Simulation summary

According to PBEsol ΔSCF on HSE06 geometries, an Al atom (bonded to 3 O at 1.77 to 1.78 Å and 1 Si at 2.39 Å; 1.6 Å from the defect's centre; 2.0 Å into the amorphous Al2O3 from the interface) at an O vacancy (charge 0; 0.6 Å into the amorphous Al2O3 from the interface) in a stack of amorphous SiO2 capped with amorphous Al2O3 (remark: atoms' shifts narrowly missed their lab check; one small model of the interface; the frozen core made Al's shifts 12% off in test molecules) has an Al 2p core-level shift relative to the same atom in the defect-free structure of -0.26 eV, an Al 2p binding-energy shift excluding final-state screening, vs. the same atom with no defect of 0.14 eV and a final-state component of the Al 2p CLS vs. the same atom in the defect-free cell of -0.40 eV.

At the r2SCAN ΔSCF level, Ga at the Al position neighboring an interstitial H atom in wurtzite AlN (charge +1, atom: Al with 4 N at 1.83 to 2.09 Å and 3 Al at 2.58 to 2.59 Å, 2.0 Å from the defect) (remark: such values missed their lab check, which had only other elements) shows a ΔBE(Al 2p) vs. defect-free bulk of 0.91 eV, an initial-state term of ΔEB(Al 2p) (defective minus perfect crystal) of 0.95 eV and a final-state contribution to the Al 2p core-level shift relative to the perfect crystal of -0.04 eV.